hybrid DFT (HSE06) predicts that cubic Sr-Mn-Zn compound SrMnZn3 (Pm-3m, no. 221) (remark: not the ground state) has a total magnetic moment per atom of 0.00 μ_B/atom.

HSE06+D3 predicts that monoclinic C5H13Cl3N2Mn (P21, no. 4) has a total magnetic moment per atom of 0.21 μ_B/atom.

AM05+SOC gives cubic Ba2MnNbO6 (barium manganese niobium oxide) (Fm-3m, no. 225) (ferromagnetic order) a total magnetic moment per atom of 0.40 μ_B/atom.

rVV10 predicts that CmPt2 (Fd-3m) (-1% uniaxial strain along [111]) has a total magnetic moment per atom of 2.32 μ_B/atom.